Calculated properties

## Ti₂Ru₃Sb₂ (titanium ruthenium antimonide) in R3m
SevenNet-0 (machine-learned potential) results
remark: without LO-TO splitting
top optical phonon: 195 cm⁻¹

## intermetallic MnIr₃Al₂ in P-3m1
DFT (PBEsol) results
remark: without LO-TO splitting
top optical phonon: 333 cm⁻¹

## BaV₂F₆ (barium vanadium fluoride) in P-31m
SevenNet-l3i5 (machine-learned potential) results
remark: not the ground state; without LO-TO splitting
top optical phonon: 388 cm⁻¹

## TaV2Fe3 in P4/mmm
PET-OMat-S (machine-learned potential) results
remark: without LO-TO splitting
top optical phonon: 317 cm⁻¹

## intermetallic Hf₂FeCu in P4/mmm
DFT (r2SCAN) results
remark: without LO-TO splitting
top optical phonon: 198 cm⁻¹

## Al₂B₂N₃As in Cm
PET-OMAD-S (machine-learned potential) results
remark: without LO-TO splitting
top optical phonon: 1116 cm⁻¹

## intermetallic Ta₄Pd in Fmmm
DFT (PBEsol) results
remark: without LO-TO splitting
top optical phonon: 186 cm⁻¹

## intermetallic Pd₂AgCu₃ in P4/mmm
DFT (PBEsol) results
remark: without LO-TO splitting
top optical phonon: 222 cm⁻¹